crystal; symmetry; case; experiment; functional; remark; result
InGa6P7; P1, #1; -; -; GGA-PBEsol; -; "computed widest gap near the Fermi level 1.529 eV; computed gap between filled and empty levels 1.529 eV"
B4PAs2Sb; Pmm2, #25; P_i⁰, 64 atoms per supercell; -; optB88-vdW; doubtful: the moment doesn't fit the electron count, so bands are partly filled on this k-mesh; "net spin moment of the cell 0.840 μB; largest spin moment on one atom 0.089 μB"
FeC6Sn2N6; P-3, #147; -; -; TM; -; mean electron mass 1.86 electron masses
Zr2TiS4Se2; Cm, #8; -; -; EV93; doubtful; mean electron mass 0.75 electron masses
AuK5O2Te; P4/mmm, No. 123; neutral antisite Te on the Au sublattice, 36-atom cell, from the pure elements; -; HSE; doubtful: it includes the strain energy of another functional's geometry; defect formation energy 0.35 eV
Hf6TiC7; R-3m, #166; V_C⁰ (site 1 of 4), 42 atoms per supercell; -; optB88-vdW; -; density of states within about 0.4 eV of the Fermi level 0.172 states/eV per atom
Mn2SnF6; P-31m, #162; -; -; GGA-PBEsol; -; bulk modulus 67 GPa
LaLuO3; P3m1, #156; -; -; r²SCAN; -; volume 14.6 Å³ per atom
Zr3Nb5C4N4; P1; neutral C-on-N antisite (site 2 of 4), 32-atom cell, from the pure elements; -; PET-OMAD-S (machine-learned potential); -; defect formation energy 2.02 eV
ScInN2(11-20) slab; P3m1, #156; 5.3 Å thick film; -; r²SCAN+D3(BJ)-ATM; doubtful: it includes the strain energy of another functional's geometry; surface energy 1.80 J/m²
Zr8Ga3Co; P422, #89; -; -; GGA-PBEsol; -; energy of formation -0.42 eV per atom
Sc4C2SSe; P-6m2, #187; -; -; GGA-PBEsol; -; lowest optical phonon at the zone centre (negative if imaginary) 110.8 cm⁻¹
Ge6SnSe8; -; Sn_Se⁰ (next to 2 Ge and 1 Sn) in a sheet, 30 atoms per supercell; -; r²SCAN; -; ionization potential 5.03 eV
Cs2AgAs; Cmcm; neutral Cu interstitial, 32-atom cell, from the pure elements; -; PET-OMat-S (machine-learned potential); -; defect formation energy 1.67 eV
cubic BaSnO3; Pm-3m; -; band gap = 3.1 eV (perovskite); HSE; -; computed band gap 2.60 eV
2H-NbSe2; P63/mmc, #194; Pd_Nb, site fraction 1/8; -; rVV10; doubtful: the cell isn't fully relaxed; density of states within about 0.4 eV of the Fermi level 0.540 states/eV per atom